First-principles data

- AlB2-type NbB2 (P6/mmm): vdW-DF-C09 calculated bandgap 0.00 eV; vs experiment: band gap 0 eV (AlB2 type, a metal, no gap)
- rutile-type IrO2, +0.8% biaxial strain parallel to (001): PW91 calculated bandgap 0.00 eV; vs experiment: unstrained IrO2 (rutile, P42/mnm): band gap 0 eV (metallic, no gap)
- PbFCl-type PbFI: GLLB-SC calculated bandgap 3.53 eV
- Pt3Ir (P-6m2), on the lattice of Ru3Ir: RPBE calculated bandgap 0.00 eV
- Mg3Sb2 (P-3m1), [11-20] axis strained uniaxially by -2%: WC calculated bandgap 0.16 eV; vs experiment: unstrained Mg3Sb2 (hexagonal, P-3m1): band gap 0.82 eV
- In2GaP2As (I-4m2): vdW-DF-C09 calculated bandgap 0.37 eV
- ilmenite-type CdGeO3: HSE06@PBE calculated bandgap 3.21 eV
- Zr2CB (P-3m1): PBEsol calculated bandgap 0.00 eV